DFT results

GaAlFeTa6 in P-6 was studied in optB86b-vdW, where its average DOS within approximately ±0.2 eV of the Fermi level equals 0.603 states/eV per atom. Within HSE06, AuCuCs2Cl2Br4 in I4/mmm (-3% [100] uniaxial strain) is found to have a mean atomic volume of 33 Å³/atom. AlIn4P4Sb in Imm2 was studied in r2SCAN, where its shear modulus (VRH average) equals 33.16 GPa, its E_Hill equals 85.39 GPa, its Hill-averaged Poisson ratio equals 0.287, its Vickers hardness (empirical model) equals 5.008 GPa and its polycrystalline longitudinal sound velocity equals 4.895 km s⁻¹. Ca3In2O6 in I4/mmm (at 6 GPa) was studied in r2SCAN+D4, where its calculated minimum direct energy gap equals 2.676 eV. C4H6AuF6N2P in Pa-3 (+1% uniaxial strain along [110]) was studied in HISS+SOC (remark: doubtful: the cells may differ in a second way, such as a distortion that only some of them made, so their differences needn't come from the stated change), where its calculated minimum direct energy gap equals 6.047 eV. Ag3Mg2Ba in P4/mmm was studied in r2SCAN+rVV10 (remark: doubtful), where its average DOS within approximately ±0.2 eV of the Fermi level equals 0.401 states/eV per atom. Within PBEsol, Zn2Ag3CuSi2S8 in P1 (+1% [010] uniaxial strain) is found to have a calculated minimum direct energy gap of 1.244 eV. Within HSE12s, Ag2TeCl6 in R-3 (R-3 order with 33% unlike pairs) (remark: doubtful: a label or description may not fit the structure that was computed) is found to have a calculated VBM–CBM gap of 2.8 eV. Within MACE-MPA-0 (machine-learned potential), CdLi4N2 in C2/m (under biaxial strain of -2.4% in the (0001) plane) is found to have an E_strain of 6.008 meV atom⁻¹ and an avg. in-plane stress (+ = tension) of -3.787 GPa. Within MACE-MPA-0 (machine-learned potential), AlFe5Ti6 in Immm (under 8 GPa pressure) is found to have a mean atomic volume of 13 Å³/atom. Within r2SCAN, CuSnO3 in R-3 is found to have a ρ of 6.763 g cm⁻³, an average nearest-neighbour interatomic distance of 2.046 Å, a lattice parameter along the a axis of 5.298 Å, a lattice parameter c of 13.95 Å and a ⟨d⟩ from the Cu site to its 6 NNs of 2.124 Å. Within mBEEF, BiGa in P2/m is found to have an average DOS within approximately ±0.2 eV of the Fermi level of 0.451 states/eV per atom and an avg. Fermi velocity vF of 10.97 10⁵ m/s. Within optB88-vdW, Al3Ga3Sb2PAs3 in Cm (+1.5% [100] uniaxial strain) is found to have an electron effective mass of 0.21 mₑ. Within r2SCAN+D3(BJ), C8H8OSe2 in P-1 (under 1 GPa pressure) is found to have a calculated minimum direct energy gap of 2.005 eV. TlAg7 in Fm-3m was studied in r2SCAN+rVV10 (remark: doubtful: the k-mesh, or the interpolation on it, may be too coarse), where its average DOS within approximately ±0.2 eV of the Fermi level equals 0.203 states/eV per atom. titanite-type CaGe2O5 in C2/c (under 12 GPa pressure) was studied in PBEsol, where its photon energy at which the absorption coefficient reaches 10 μm⁻¹ equals 4.860 eV, its reflectance at 589 nm equals 11.54 %, its refractive index n (λ = 589 nm) equals 2.029, its extinction coefficient κ (λ = 589 nm) equals 0.000, its refractive index n (λ = 193 nm) equals 2.369 and its extinction coefficient κ (λ = 193 nm) equals 0.468. Within PBEsol+DMFT, MnFe in Pmma is found to have a largest persistent d-electron local moment in the paramagnet of 0.305 μB, a max. d-shell μ_inst of 2.051 μB and a mass enhancement m*/m of 1.483. Zr2Hf2CN3 in P3m1 (under biaxial strain of +1.5% in the (0001) plane) was studied in r2SCAN, where its mean atomic volume equals 12 Å³/atom. Within PBEsol, Pd12In3Sn in P4/mmm is found to have a mean atomic volume of 16 Å³/atom. PtZrGe2 in P4/nmm (under 8 GPa pressure) was studied in PBEsol, where its mean atomic volume equals 16 Å³/atom. Within LDA, PaAsTe in P4/nmm is found to have an average DOS within approximately ±0.2 eV of the Fermi level of 1.400 states/eV per atom. BiZr in P2_13 was studied in PET-OMAD-S (machine-learned potential), where its shear modulus (VRH average) equals 41.93 GPa, its E_Hill equals 109.2 GPa, its stiffness matrix element C11 equals 175.3 GPa, its stiffness matrix element C12 equals 50.40 GPa, its stiffness matrix element C44 equals 31.95 GPa and its Hill-averaged Poisson ratio equals 0.302. Pd5Pt2Co3 in P4/mmm was studied in optPBE-vdW, where its average DOS within approximately ±0.2 eV of the Fermi level equals 1.123 states/eV per atom, its spin polarization ratio near the Fermi energy equals -56.89 % and its largest local magnetic moment (spin contribution) equals 2.035 μB. Within SevenNet-l3i5 (machine-learned potential), Mg3WAu12 in P4/mmm is found to have a formation energy of -0.1 eV/atom.